Simulation summary

Ir6/Ti(0001), lowest-energy structure found, unreacted with the surface
functional: DFT (PBEsol)
remark: the same calculation in r2SCAN+rVV10 missed its lab check; includes a change of the slab's own moment; the program warned about an electronic state; the slab's magnetism may be an artefact
binding energy per atom relative to isolated adatoms (positive = bound): -0.06 eV